Calculated properties

HSE06 hybrid DFT run on Pd5Y2Si2 (P4/mmm, no. 123), neutral Y vacancy (12-fold site), 36-atom cell, from the pure elements (remark: doubtful: it includes the strain energy of another functional's geometry) finished: formation energy = 4.6 eV